Simulation summary

crystal & space group & system & functional & remark & computed band gap [eV] & experiment \\
\hline
Ba-Ni-Li compound BaNi$_3$Li$_2$ & P6/mmm, no. 191 & on the lattice of BaNi3Zn2 & PBEsol+DMFT & - & 0.00 & - \\
rubidium silver telluride RbAgTe & P$\bar{6}$m2, no. 187 & - & HSE06 & - & 1.18 & - \\
HgZn3S2Se2 & Amm2 & - & GW (G₀W₀@r2SCAN) & - & 1.59 & - \\
Hf-Ir-Cu-In compound HfIrCuIn & F$\bar{4}$3m, no. 216 & - & HSE12s+SOC & - & 0.00 & - \\
Sr$_2$MnO$_2$Cl$_2$ & I4/mmm, no. 139 & +1.6% uniaxial strain along [001], other dimensions held & MS1 & doubtful: the gap is so narrow that the bands may be crossed or inverted & 0.06 & - \\
cadmium sulfide CdS & P4$_2$/mnm, no. 136 & - & Hartree-Fock & - & 8.55 & CdS (wurtzite, P63mc): band gap 2.42 eV (at Γ) \\
Nb-Mo compound NbMo$_2$ & Fmmm, no. 69 & - & revTPSS & - & 0.00 & - \\
MgHg3S4 & P-43m & - & GW (G₀W₀@r2SCAN) & - & 1.28 & - \\
A15 Nb$_3$In & - & -0.5% biaxial strain in the (110) plane & HSE06 & - & 0.00 & unstrained Nb3In (Pm-3n): band gap 0 eV (a metal, no gap) \\
Na$_3$Li$_3$TePo$_2$ & Imm2, no. 44 & +1.5% uniaxial strain along [001] & HISS+SOC & - & 2.09 & - \\
trigonal BaSi$_2$ & - & at 2 GPa & HSE03 & - & 0.00 & BaSi2 (orthorhombic) at ambient pressure: band gap 1.3 eV (polycrystal, resistivity vs temperature) \\
rubidium magnesium chloride Rb$_2$MgCl$_4$ & I4/mmm, no. 139 & - & r²SCAN & - & 5.64 & - \\
chalcopyrite CuGaSe2 & I-42d & -0.8% uniaxial strain along [100] & HSE06 & - & 1.37 & unstrained CuGaSe2 (chalcopyrite, I-42d): band gap 1.67 eV \\
Sc-Rh-Ni compound ScRhNi$_2$ & P4/mmm, no. 123 & - & PBEsol+SOC & - & 0.00 & - \\
barium gold phosphide BaAuP & P6$_3$/mmc, no. 194 & - & PBEsol & - & 0.00 & - \\
lanthanum germanide La$_3$Ge & I4/mmm, no. 139 & on the lattice of La3Sn & PBEsol & - & 0.00 & - \\
rhodium silver germanide Rh$_2$AgGe & P4/mmm, no. 123 & - & PBEsol & - & 0.00 & - \\
La-Ti-Cu-Ga compound LaTiCu$_2$Ga & I$\bar{4}$m2, no. 119 & - & HISS & doubtful: it relaxed to a cell whose proportions differ from the given one's by over 8% & 0.00 & - \\
V-Zn compound V$_5$Zn & Cmmm, no. 65 & - & OFR2 & - & 0.00 & - \\
hexagonal La$_2$O$_3$ & P$\bar{3}$m1, no. 164 & +2.4% shear strain between [0001] and [11-20] & HSE06 & - & 5.25 & unstrained La2O3 (P-3m1): band gap 5.5 eV \\
Al$_3$PSb$_2$ & I$\bar{4}$m2, no. 119 & - & HSE06 & - & 1.48 & - \\
AlBN$_2$ & Cm, no. 8 & +0.75% biaxial strain in the (001) plane & DSH & - & 4.92 & - \\
gold scandium sulfide AuScS$_2$ & R$\bar{3}$m, no. 166 & - & DD-r2SCANH & - & 2.32 & - \\
lithium cadmium tin bromide Li$_2$CdSnBr$_6$ & R3, no. 146 & -1.5% biaxial strain in the (10-10) plane & M06-SX & - & 3.67 & - \\